[ωB97M-V/SMD//B3LYP-D4] third transition state in the aqueous cleavage of the Ge-Ge bond of Ge(GeH3)2(OH)-GeH3 (a cluster model of germanium) by NH2O⁻, 3 further explicit waters, etchant at 1 mol/L, associative path; at this point: H transfer: IAO-derived charge of the germanium center = 0.89 e, charge of the departing Ge atom in the intrinsic atomic orbital basis = -0.06 e
[ωB97M-V/SMD//B3LYP-D4] the second intermediate in the aqueous oxidation of the Ge-Si bond of Ge(OH)F2-SiH3 (a cluster model of SiGe) by HO2⁻, 3 further explicit waters, etchant at 1 mol/L, multistep oxidation; at this point: with the bond broken and nothing in its place: IAO-derived charge of the germanium center = 0.92 e, charge of the departing Si atom in the intrinsic atomic orbital basis = 1.01 e
[ωB97M-V/SMD//B3LYP-D4] third intermediate in the aqueous oxidation of the Ge-Si bond of Ge(OH)F2-SiH3 (a cluster model of SiGe) by H2O2, 3 further explicit waters, etchant at 1 mol/L, multistep oxidation; at this point: with the bond broken and nothing in its place: IAO-derived charge of the germanium center = 0.96 e, charge of the departing Si atom in the intrinsic atomic orbital basis = 1.04 e
[ωB97M-V/SMD//B3LYP-D4] third intermediate in the aqueous oxidation of the Ge-Si bond of Ge(SiH3)(OH)2-SiH3 (a cluster model of SiGe) by H2O2, 6 further explicit waters, etchant at 1 mol/L, multistep oxidation; at this point: with the bond broken and nothing in its place: IAO-derived charge of the germanium center = 0.41 e, charge of the departing Si atom in the intrinsic atomic orbital basis = 1.00 e